La$_4$SrAs$_5$ (Immm) was studied in r²SCAN+rVV10, where its small-sphere absorption in water over the 400–700 nm range equals 13 μm²/μm³ and its small-sphere absorption in water over the 700–1350 nm range equals 8.6 μm²/μm³.
Ga$_3$Pt$_4$Ca$_2$As (P$\bar{4}$m2) was studied in r²SCAN, where its small-sphere absorption in water over the 400–700 nm range equals 25 μm²/μm³ and its small-sphere absorption in water over the 700–1350 nm range equals 3.5 μm²/μm³.
Ag$_2$Sr$_3$Ge$_3$ (Cmcm) was studied in r²SCAN, where its small-sphere absorption in water over the 400–700 nm range equals 17 μm²/μm³ and its small-sphere absorption in water over the 700–1350 nm range equals 7.2 μm²/μm³.
the dysprosium tin carbide Dy3SnC (No. 221) was studied in r²SCAN, where its small-sphere absorption in water over the 400–700 nm range equals 14 μm²/μm³ and its small-sphere absorption in water over the 700–1350 nm range equals 4.0 μm²/μm³.
Within r²SCAN, Au$_3$Pd$_3$Mg$_2$ (Pmmm) is found to have a small-sphere absorption in water over the 400–700 nm range of 19 μm²/μm³ and a small-sphere absorption in water over the 700–1350 nm range of 4.2 μm²/μm³.
Ti4VIr3 (Pmmm) was studied in r²SCAN, where its small-sphere absorption in water over the 400–700 nm range equals 11 μm²/μm³ and its small-sphere absorption in water over the 700–1350 nm range equals 3.3 μm²/μm³.
InVTi$_2$ (P4/mmm) was studied in r²SCAN, where its small-sphere absorption in water over the 400–700 nm range equals 10 μm²/μm³ and its small-sphere absorption in water over the 700–1350 nm range equals 4.7 μm²/μm³.
Within r²SCAN, Ru$_2$WSc (P4/mmm) is found to have a small-sphere absorption in water over the 400–700 nm range of 8.6 μm²/μm³ and a small-sphere absorption in water over the 700–1350 nm range of 3.6 μm²/μm³.
Pd$_2$EuSi$_2$ (I4/mmm) was studied in r²SCAN, where its small-sphere absorption in water over the 400–700 nm range equals 31 μm²/μm³ and its small-sphere absorption in water over the 700–1350 nm range equals 5.6 μm²/μm³.
AlPt$_2$Ca (Pmmn) was studied in r²SCAN, where its small-sphere absorption in water over the 400–700 nm range equals 22 μm²/μm³ and its small-sphere absorption in water over the 700–1350 nm range equals 4.1 μm²/μm³.
Within r²SCAN+rVV10, Au$_2$ZnGeTe$_4$ (I$\bar{4}$2m) is found to have a small-sphere absorption in water over the 400–700 nm range of 8.8 μm²/μm³ and a small-sphere absorption in water over the 700–1350 nm range of 5.6 μm²/μm³.
Within r²SCAN, NiSc$_6$Sb$_2$ (P$\bar{6}$2m) is found to have a small-sphere absorption in water over the 400–700 nm range of 16 μm²/μm³ and a small-sphere absorption in water over the 700–1350 nm range of 6.7 μm²/μm³.
Within r²SCAN, Sn$_6$GaIn$_8$ (R$\bar{3}$) is found to have a small-sphere absorption in water over the 400–700 nm range of 5.7 μm²/μm³ and a small-sphere absorption in water over the 700–1350 nm range of 1.5 μm²/μm³.
Within r²SCAN, PdPtCuGa (Pmmm) is found to have a small-sphere absorption in water over the 400–700 nm range of 16 μm²/μm³ and a small-sphere absorption in water over the 700–1350 nm range of 3.9 μm²/μm³.
Within r²SCAN, A15 V3Sb (Pm-3n) is found to have a small-sphere absorption in water over the 400–700 nm range of 11 μm²/μm³ and a small-sphere absorption in water over the 700–1350 nm range of 3.1 μm²/μm³.
Sn$_2$NiSr (R$\bar{3}$m) was studied in r²SCAN, where its small-sphere absorption in water over the 400–700 nm range equals 17 μm²/μm³ and its small-sphere absorption in water over the 700–1350 nm range equals 8.9 μm²/μm³.
Within r²SCAN, Cu$_2$NiCa (R$\bar{3}$m) is found to have a small-sphere absorption in water over the 400–700 nm range of 20 μm²/μm³ and a small-sphere absorption in water over the 700–1350 nm range of 5.8 μm²/μm³.
AuInAs2 (P2/m) was studied in r²SCAN, where its small-sphere absorption in water over the 400–700 nm range equals 12 μm²/μm³ and its small-sphere absorption in water over the 700–1350 nm range equals 4.1 μm²/μm³.
Within r²SCAN, InPd$_6$Sc$_5$ (Immm) is found to have a small-sphere absorption in water over the 400–700 nm range of 28 μm²/μm³ and a small-sphere absorption in water over the 700–1350 nm range of 6.4 μm²/μm³.
Y4Ru2Cu (R-3m) was studied in r²SCAN, where its small-sphere absorption in water over the 400–700 nm range equals 19 μm²/μm³ and its small-sphere absorption in water over the 700–1350 nm range equals 5.1 μm²/μm³.
Ga$_2$PdRh (C2/m) was studied in r²SCAN, where its small-sphere absorption in water over the 400–700 nm range equals 18 μm²/μm³ and its small-sphere absorption in water over the 700–1350 nm range equals 6.4 μm²/μm³.
Within r²SCAN, InPt$_3$Sc$_4$ (P4/mmm) is found to have a small-sphere absorption in water over the 400–700 nm range of 24 μm²/μm³ and a small-sphere absorption in water over the 700–1350 nm range of 7.6 μm²/μm³.
Within r²SCAN, ZnNi$_3$ (C2/m) is found to have a small-sphere absorption in water over the 400–700 nm range of 19 μm²/μm³ and a small-sphere absorption in water over the 700–1350 nm range of 4.2 μm²/μm³.
Ag$_6$Sr$_2$P$_5$ (I4/mmm) was studied in r²SCAN, where its small-sphere absorption in water over the 400–700 nm range equals 11 μm²/μm³ and its small-sphere absorption in water over the 700–1350 nm range equals 8.9 μm²/μm³.